Simulation summary

| compound | space group | functional | bulk elastic modulus [GPa] |
|---|---|---|---|
| triclinic Fe4GeC12O12S4 | P-1 | r2SCAN+rVV10 | 10 |